Computed values

| crystal | symmetry | functional | energy of formation [eV/atom] |
|---|---|---|---|
| monoclinic VSnTl2Br6 | No. 14 | r2SCAN+U+rVV10 | -0.97 |